InGaSSe in P3m1 (+1.2% biaxial strain in the (0001) plane) was studied in PBE+D3(BJ) (remark: without LO-TO splitting), where its top optical phonon equals 296 cm-1.
Within GGA-PBE, a nanosheet of TaSe$_2$ (+1.2% equibiaxial in-plane strain) is found to have a mean distance to the nearest neighbour of 2.624 Å, a height between the outermost atoms of 3.329 Å, a shortest distance from Se to its first shell of neighbours of 2.624 Å and a longest distance from Se to its first shell of neighbours of 2.624 Å.